Q: What does r2SCAN+SOC give for Rb2Y2SeS3 (P3m1)?
A: The valence spin splitting is 0.00 meV and the conduction spin splitting is 0.00 meV.